Computed values

r2SCAN+rVV10 gives the band of the scissor of AsH2 bonded to Si (one mode per cell) at the reacting site after the step AsH3(g) → AsH2* + H* (at two bonded surface atoms (bare Si and bare Si)) on H/Si(110) (H-capped everywhere but the reacting site) (cell area 1.3 nm²) (remark: the product may have lower forms) a harmonic wavenumber of 972 cm⁻¹ and a harmonic frequency with H replaced by D of 692 cm⁻¹.